1. free-standing (101) slab of polar orthorhombic (Pca21) Hf<sub>0.5</sub>Zr<sub>0.5</sub>O<sub>2</sub> with 8 cation layers, bare slab strained biaxially to +1.5%, with c as the polar axis and Hf planes alternating with Zr planes: LDA on r2SCAN+rVV10 geometries (remark: not checked against measurements; includes the effect of the field from its faces' net charge; it may have no barrier to the lower form; only metastable) surface excess energy per unit area, averaged over both sides and referenced to the equally strained crystal 1.929 J/m^2, energy difference ΔE relative to the undeformed monoclinic (P21/c) bulk crystal 649.6 meV per cation
2. unsupported 6-cation-layer ZrO<sub>2</sub> (001) slab cleaved from the tetragonal P42/nmc phase, indexed with a = 3.6 Å, b = 3.6 Å, c = 5.2 Å, coverage of 1 HF per 26 Å² on each surface: HSE06 on r2SCAN+rVV10 geometries (remark: not checked against measurements; the film left that phase as it relaxed, and what it became depends on the search) slab energy in excess of the bulk crystal and free HF at 0 K, divided by the total area of both surfaces -0.062 J/m^2, ΔE vs. bulk m-phase (P21/c) and free HF at 0 K 78.8 meV per cation, ΔE<sub>ads</sub> per HF vs. the bare slab (exothermic if negative) -2.153 eV
3. unsupported 4-cation-layer HfO<sub>2</sub> (001) slab cleaved from the tetragonal P42/nmc phase, indexed with a = 3.6 Å, b = 3.6 Å, c = 5.2 Å, coverage of 2 H<sub>2</sub>O per 25 Å² on each surface: LDA on r2SCAN+rVV10 geometries (remark: not checked against measurements; the film left that phase as it relaxed, and what it became depends on the search) slab energy in excess of the bulk crystal and free H<sub>2</sub>O at 0 K, divided by the total area of both surfaces -0.626 J/m^2, ΔE vs. bulk m-phase (P21/c) and free H<sub>2</sub>O at 0 K -133.8 meV per cation